Computed values

formula  space group  system  theory  remark  result
clean Mo(110) surface  -  C atom (bonded to 2 H, N and C; one of 4 alike) of intact adsorbed SiH2(NEt2)2, coverage 0.65 per nm²  r2SCAN ΔSCF on r2SCAN+rVV10 geometries  not checked against measurements; at best metastable, as a reacted form is lower  core-level C 1s binding-energy shift (relative to C bonded to 2 H, N and C in gaseous SiH2(NEt2)2, after adding the adsorbate-free surface's work function) -0.78 eV; initial-state part of the C 1s shift (relative to C bonded to 2 H, N and C in gaseous SiH2(NEt2)2, after adding the adsorbate-free surface's work function) 1.30 eV; final-state (screening) part of the C 1s shift (relative to C bonded to 2 H, N and C in gaseous SiH2(NEt2)2, after adding the adsorbate-free surface's work function) -2.08 eV
bare h-La₂O₃(0001)  -  C atom (bonded to O and 2 C, and to O of the surface) of intact adsorbed hexafluoroacetylacetone (enol), coverage 0.83 per nm²  HSE06 ΔSCF on r2SCAN+rVV10 geometries  not checked against measurements; a little less sure, as it converged slowly  C 1s BE shift from the C site in an isolated Hhfac molecule coordinated to O and 2 C (adjacent non-hydrogen atoms at 1.23, 1.43 and 1.54 Å) -1.44 eV
model of the nitrided SiO₂–4H-SiC(112̄0) interface  -  C atom (bonded to 1 C at 1.58 Å and 3 Si at 1.91 to 1.93 Å; bonded to the added C; 2.1 Å into the 4H-SiC from the interface) at C on Si's site (charge 0; 0.9 Å into the 4H-SiC from the interface) in a stack  PBEsol ΔSCF on HSE06 geometries  atoms' shifts narrowly missed their lab check; one small model of the interface  C 1s core-level shift relative to the mean binding energy inside defect-free 4H-SiC 0.58 eV; C 1s binding energy shift due to initial-state effects, relative to the line averaged over the 4H-SiC interior before the defect is introduced 0.46 eV; C 1s binding energy shift due to final-state effects, relative to the average inside the 4H-SiC with the defect absent 0.12 eV
hydroxylated wurtzite ZnO(0001) (5.6 bridging OH/nm²)  -  C atom (in C8H24N4Ta; bonded to 3 H and N; one of 8 alike) of the adsorbed product of the step O-H* + Ta(NMe2)5 → O-Ta(NMe2)4* + HNMe2, coverage 0.92 per nm²  r2SCAN ΔSCF on r2SCAN+rVV10 geometries  not checked against measurements; the slab has an unscreened polarization field; the product may have lower forms  C 1s binding energy shift with respect to C bonded to 3 H and N in gaseous pentakis(dimethylamido)tantalum -2.38 eV; initial-state part of the C 1s shift (relative to C bonded to 3 H and N in gaseous Ta(NMe2)5) -1.32 eV; final-state (screening) part of the C 1s shift (relative to C bonded to 3 H and N in gaseous Ta(NMe2)5) -1.06 eV
β-phase Si₃N₄(0001) with F and NH densities of 6.0 and 6.0 per nm²  -  C atom (bonded to 3 H and C; 2.6 Å above the adsorbate-free surface's top heavy atom; one of 2 alike) of intact adsorbed AlEt3, coverage 0.67 per nm²  r2SCAN ΔSCF on r2SCAN+rVV10 geometries  not checked against measurements; at best metastable, as a reacted form is lower  ΔEB(C 1s) relative to C bound to 3 H and C in the free Al(C2H5)3 molecule -1.17 eV; initial-state effect on the C 1s BE shift relative to the C atom bonded to 3 H and C in AlEt3 vapor -0.33 eV; CLS_FS of C 1s with respect to C bonded to 3 H and C in gaseous AlEt3 -0.84 eV
bare β-Ga₂O₃ (010) surface  -  C atom (bonded to 3 H and N; one of 8 alike) of intact adsorbed Hf(NMe2)4, coverage 0.73 per nm²  PBEsol ΔSCF on r2SCAN+rVV10 geometries  not checked against measurements; the surface is metastable, as it has a lower form; partly dissociated, with a bond stretched by over 18%; a bond of the surface opens  C 1s core-level shift (CLS) vs. C bonded to 3 H and N in gas-phase TDMAH, averaged over 8 such atoms 0.46 eV
chlorinated rutile TiO2(110), with 2.6 terminal Cl and 2.6 bridging Cl per nm²  -  C atom (bonded to H and 2 O) of intact adsorbed HCOOH, coverage 0.87 per nm²  PBEsol ΔSCF on r2SCAN+rVV10 geometries  not checked against measurements; less sure, as electrons probably drifted into a level that the hole pulls down  C 1s CLS (ref. C bonded to H and 2 O in HCOOH gas) -0.45 eV
clean Ru(0001) surface  -  C atom (bonded to H, N and C, and to Ru of the surface; one of 2 alike) of intact adsorbed imidazole, coverage 0.99 per nm²  r2SCAN ΔSCF on r2SCAN+rVV10 geometries  not checked against measurements  core-level C 1s binding-energy shift (relative to C bonded to H, C and N in gaseous imidazole, a mean over 2 such atoms, after adding the adsorbate-free surface's work function) -1.10 eV; initial-state part of the C 1s shift (relative to C bonded to H, C and N in gaseous imidazole, a mean over 2 such atoms, after adding the adsorbate-free surface's work function) 2.18 eV; final-state (screening) part of the C 1s shift (relative to C bonded to H, C and N in gaseous imidazole, a mean over 2 such atoms, after adding the adsorbate-free surface's work function) -3.28 eV
hydroxylated monoclinic ZrO2(-111), with 4.5 bridging OH per nm²  -  C atom (bonded to 3 H and C; one of 4 alike) of intact adsorbed Hf(NEtMe)4, coverage 0.75 per nm²  r2SCAN ΔSCF on r2SCAN+rVV10 geometries  not checked against measurements; at best metastable, as a reacted form is lower; a bond of the surface opens  C 1s BE shift referenced to C attached to 3 H and one C in TEMAHf vapor -0.73 eV; C 1s initial-state shift with respect to C bound to 3 H and C in the gas-phase Hf(NEtMe)4 molecule 0.15 eV; final-state relaxation contribution to the C 1s BE shift with respect to the C atom bonded to 3 H and C in the gas-phase tetrakis(ethylmethylamido)hafnium molecule -0.88 eV
C  Fd-3m  B on C's site next to Si on C's site, charge +1, atom: C with 1 B at 1.53 Å and 3 C at 1.53 to 1.61 Å, 1.5 Å from the defect  HSE06 ΔSCF on r2SCAN geometries  such values missed their lab check; one k-point can split like atoms by about 0.3 eV  C 1s binding energy shift with respect to the pristine bulk 0.48 eV
Al₂O₃/4H-SiC(0001)  -  C atom (bonded to 1 H at 1.11 Å and 3 Si at 1.93 to 1.94 Å; bonded to the added H; 3.9 Å into the 4H-SiC from the interface at the Si face (0001) of 4H-SiC) at interstitial H (charge +1; 4.6 Å into the 4H-SiC from the interface at the Si face (0001) of 4H-SiC) in a stack  r2SCAN ΔSCF on HSE06 geometries  atoms' shifts narrowly missed their lab check; one small model of the interface  C 1s core-level shift relative to the mean binding energy inside defect-free 4H-SiC 1.54 eV
4H-silicon carbide  -  N_C–C_Si center, 4H polytype, charge -1, on the Si site with 4 C at 1.88 to 1.89 Å and the C site with 4 Si at 1.88 to 1.90 Å, atom: C with 3 C at 1.61 to 1.62 Å, part of the defect  PBEsol ΔSCF on r2SCAN geometries  such values missed their lab check  ΔEB(C 1s) relative to the perfect-crystal C site average 0.83 eV
amorphous HfO2 with 6.7 OH per nm²  -  C atom (in a molecule with no bond to the surface; bonded to H and 2 C; one of 2 alike) of intact adsorbed pyrrole, coverage 0.84 per nm²  PBEsol ΔSCF on r2SCAN+rVV10 geometries  not checked against measurements; one small patch, and a learned potential made the glass  core-level C 1s binding-energy shift (relative to C bonded to H and 2 C in gaseous pyrrole) -0.91 eV
(101) face of alpha-cristobalite SiO₂ carrying 4.9 hydroxyls per square nanometre as single silanols  -  C atom (bonded to H, N and 2 C; one of 4 alike) of intact adsorbed bis(N,N'-diisopropylacetamidinato)magnesium, coverage 0.61 per nm²  PBEsol ΔSCF on r2SCAN+rVV10 geometries  not checked against measurements; at best metastable, as a reacted form is lower  core-level C 1s binding-energy shift (relative to C bonded to H, N and 2 C in gaseous Mg(iPr-amd)2) 0.03 eV
bare amorphous Al₂O₃ substrate  -  C atom (bonded to H, 2 C and Ru; one of 10 alike) of intact adsorbed RuCp2, coverage 0.90 per nm²  HSE06 ΔSCF on r2SCAN+rVV10 geometries  not checked against measurements; one small patch, and a learned potential made the glass; a bond of the surface opens  core-level C 1s binding-energy shift (relative to C bonded to H, 2 C and Ru in gaseous RuCp2) 1.81 eV
bare TiSi₂ (001) substrate (C54 phase)  -  C atom (bonded to 3 H and C, and to Ti of the surface; one of 2 alike) of intact adsorbed Ti(OiPr)4, coverage 0.64 per nm²  RPBE ΔSCF on r2SCAN+rVV10 geometries  not checked against measurements; the thin slab distorts; the surface is metastable, as it has a lower form  core-level C 1s binding-energy shift (relative to C bonded to 3 H and C in gaseous Ti(OiPr)4, after adding the adsorbate-free surface's work function) -1.40 eV